a-InGaZnO$_4$ (cooling rate 270 K/ps), O atom (neighbours Ga at 1.87 Å (which has 4 O), In at 2.07 Å (5 O), In at 2.14 Å (5 O); 2.31 Å from the defect) at an O vacancy holding one H (charge +1; as H on metal; the missing O was bonded to 2 In and 1 Ga; nearest metals Ga at 1.9 Å, In at 2.1 Å, In at 2.5 Å, Ga at 3.5 Å and In at 3.5 Å) | LAK ΔSCF on r2SCAN geometries (remark: not checked against measurements; a learned potential made the glass; without the cell's charged background, about 0.2 eV higher per unit of positive charge) | core-level O 1s binding-energy shift (relative to its element's mean in the defect-free film) 0.56 eV
monoclinic zirconia in #14, Sb$_{Zr}$, charge -1, atom: O with 3 Zr at 2.12 to 2.20 Å and 1 Sb at 2.60 Å, 2.6 Å from the defect | PBEsol ΔSCF on r2SCAN geometries (remark: such values missed their lab check) | core-level O 1s binding-energy shift (relative to the same site in the perfect crystal) -0.61 eV | core-level O 1s binding-energy shift (relative to the mean over O's sites in the perfect crystal) -0.39 eV
Al2O3 on Ga-terminated GaAs(001), O atom (bonded to 3 Al at 1.78 to 1.87 Å; 6.0 Å into the amorphous Al2O3 from the interface) in a stack | HSE06 ΔSCF (remark: atoms' shifts narrowly missed their lab check; one small model of the interface) | core-level O 1s binding-energy shift (relative to the mean line inside the amorphous Al2O3) 0.47 eV
amorphous InGaZnO$_4$ with an amorphous SiO$_2$ overlayer, O atom (bonded to 1 H at 0.99 Å and 2 In at 2.03 to 2.08 Å; bonded to the added H; 1.2 Å into the amorphous InGaZnO4 from the interface) at an O vacancy with added H (charge +3; 1.8 Å into the amorphous InGaZnO4 from the interface) in a stack | HSE06 ΔSCF (remark: atoms' shifts narrowly missed their lab check; one small model of the interface; includes a wider rearrangement of the stack; atoms move off their sites; the passivant doesn't stay bonded at the defect) | core-level O 1s binding-energy shift (relative to the same atom without the defect) 3.04 eV